Simulation summary

[PBEsol ΔSCF on r²SCAN+rVV10 geometries] monoclinic HfO2(001) after amination, with bridge-bonded NH2 at 3.8 nm⁻² and bridge-bonded OH at 3.8 nm⁻², surface Hf atom (bonded to 5 O and N, and to F of the adsorbate; 1.1 Å below the adsorbate-free surface's top heavy atom; Hf-O 2.02 to 2.31 Å, Hf-N 2.23 Å, Hf-adsorbate F 2.01 Å) beside reacted ClF3 (split into ClF (with no bond to the surface) and 2 × F (on Hf)), coverage 0.95 per nm² (remark: its lab check passed, but had no case like this; the surface is metastable, as it has a lower form; its calibration, in a metal, may not carry over; other products may be lower; less sure for a transition metal in a compound): Hf 4f7/2 core-level binding energy (CLBE, from the surface's pre-adsorption vacuum level, aligned to one measured peak) = 20.30 eV